Formula & Space group & Case & Functional & Result \\
\hline
Ta$_{7}$VC$_{8}$ & P$\bar{1}$ & $\mathrm{N_{C}}$ defect (site 4 of 4), substitution level 1/16 & r²SCAN+SOC & density of states within about 0.4 eV of the Fermi level 0.324 states/eV per atom \\
Zr6CO2 & P-31m & (10-10) surface, 19.5 Å film & DFT (r2SCAN) & work function 3.07 eV \\